compound; case; theory; remark; result
bare InAs(110) surface; "surface In atom (bonded to 3 As, and to Cl of the adsorbate; 0.3 Å below the adsorbate-free surface's top heavy atom) beside the adsorbed product of the step HfCl4 → HfCl3* + Cl*, adsorption density 0.64 nm⁻²"; r2SCAN ΔSCF on r2SCAN+rVV10 geometries; "its lab check passed, but had no case like this; the product may have lower forms"; "In 3d5/2 core-level shift with respect to the substrate line 0.10 eV; initial-state In 3d5/2 chemical shift referenced to the substrate signal -0.19 eV; screening component of the substrate-referenced indium 3d5/2 binding-energy shift 0.29 eV"
(111)-oriented bixbyite In2O3 with a bare surface; "surface In atom (bonded to 4 O, and to 2 F of the adsorbate; 1.2 Å below the adsorbate-free surface's top heavy atom) beside reacted F2 (split into 2 × F (on In)), adsorption density 0.56 nm⁻²"; HSE06 ΔSCF on r2SCAN+rVV10 geometries; "its lab check passed, but had no case like this; other products may be lower"; In 3d5/2 core-level shift with respect to the substrate line 0.73 eV
bare InP(110) surface; "surface In atom (bonded to 3 P, and to O of the adsorbate; 0.3 Å below the adsorbate-free surface's top heavy atom) beside reacted RuO4 (split into O3Ru (on In and P) and O (on In and P)), adsorption density 0.68 nm⁻²"; PBEsol ΔSCF on r2SCAN+rVV10 geometries; "its lab check passed, but had no case like this; other products may be lower"; In 3d5/2 core-level shift with respect to the substrate line -0.10 eV
adsorbate-free Rh(111); In atom (bonded to 3 Cl, and to 3 Rh of the surface) of intact adsorbed InCl3, adsorption density 1.01 nm⁻²; PBEsol ΔSCF on r2SCAN+rVV10 geometries; "not checked against measurements; at best metastable, as a reacted form is lower"; work-function-corrected In 3d5/2 binding energy shift vs. In with 3 bonded Cl neighbours in InCl3 vapour (Φ of the adsorbate-free surface added) -3.99 eV
β-Si3N4(10-10) with 4.5 NH2 and 4.5 NH per nm²; In atom (bonded to 3 C, and to N of the surface) of intact adsorbed InMe3, coverage 0.76 per nm²; r2SCAN ΔSCF on r2SCAN+rVV10 geometries; not checked against measurements; "In 3d5/2 CLS w.r.t. In bound to 3 C in gaseous Me3In -2.48 eV; initial-state contribution to the In 3d5/2 core-level shift relative to In bonded to 3 C in gaseous InMe3 -1.31 eV; final-state (screening) contribution to the In 3d5/2 core-level shift relative to In bonded to 3 C in gaseous InMe3 -1.17 eV"
hydroxylated wurtzite ZnO(0001), with 5.6 bridging OH per nm²; "In atom (in C4H10In; bonded to 2 C, and to 2 O of the surface) of the adsorbed product of the step O-H* + InEt3 → O-InEt2* + C2H6, coverage 0.92 per nm²"; PBEsol ΔSCF on r2SCAN+rVV10 geometries; "not checked against measurements; the slab has an unscreened polarization field; the product may have lower forms"; core-level In 3d5/2 binding-energy shift (relative to In bonded to 3 C in gaseous InEt3) -2.86 eV
H:Si0.5Ge0.5(100)-(2×1) with both atoms of every dimer singly H-terminated; "In atom (in C2H6In; bonded to 2 C, and to Si of the surface) of the adsorbed product of the step Si-H* + InMe3 → Si-InMe2* + CH4, adsorption density 0.82 nm⁻²"; r2SCAN ΔSCF on r2SCAN+rVV10 geometries; "not checked against measurements; one random arrangement of the alloy; the product may have lower forms"; "In 3d5/2 CLS w.r.t. In bound to 3 C in gaseous Me3In -1.35 eV; initial-state contribution to the In 3d5/2 core-level shift relative to In bonded to 3 C in gaseous InMe3 0.74 eV; final-state (screening) contribution to the In 3d5/2 core-level shift relative to In bonded to 3 C in gaseous InMe3 -2.09 eV"